Simulation summary

Calculations on the (010) face of ordered Pb2CdS1.5Se1.5 in No. 12 (thickness t = 12.4 Å) with PBEsol yield a calculated band gap of 0.93 eV.

With HISS, we obtain for the (100) face of RbAuSe in No. 63 (thickness t = 10.1 Å) a calculated band gap of 2.85 eV.

Calculations on ordered ZnSn0.75Si0.25P2 in No. 5 with HSE06 yield a formation energy of -0.27 eV/atom.

Calculations on a neutral V-on-Cu antisite in VAu6Cu in Pmmm (32-atom cell, from the pure elements) with PET-OMat-S (machine-learned potential) yield a formation energy of 0.61 eV.

Calculations on ordered Cd0.25Hg0.5Zn0.25S in No. 121 with Stillinger-Weber (force field) yield a volume of 23.7 Å³/atom.

Calculations on a thin film exposing the (001) face of Y3AlSe2 (thickness ≈ 13 Å, indices referred to the ordered cell, Lu substituted for the outermost Y) with HSE12s yield a density of states within about 0.2 eV of the Fermi level of 0.157 states/eV per atom.

With PBEsol, we obtain for H2CuSeO5 in No. 2 (remark: doubtful) a calculated widest gap near the Fermi level of 1.216 eV and a calculated gap between filled and empty levels of 0.452 eV.

Calculations on Cu substituting for Zn in TiZnIn2 in P4/mmm (1 in 8) with r2SCAN+SOC (remark: doubtful: it includes the strain energy of another functional's geometry) yield a substitution energy of -0.08 eV.

With vdW-DF3-opt2, we obtain for Cr5MnSi2 in No. 115 a density of states within about 0.4 eV of the Fermi level of 0.765 states/eV per atom.

With r²SCAN, we obtain for the point defect Ga_Al (site 1 of 5) in InAl5P4Sb2 in No. 156 (1 of 15 replaced) a lattice constant a of 4.060 Å, a lattice constant c of 20.19 Å, a mean distance from the doped site to its 4 nearest neighbours of 2.435 Å and a change in volume per atom of -0.014 %.

With r²SCAN, we obtain for ScCoPdZn in F-43m a lattice constant a of 6.118 Å.

Calculations on the (101) surface of AcOBr in P4/nmm (11.1 Å film) with HSE06 yield an electron affinity of 0.99 eV.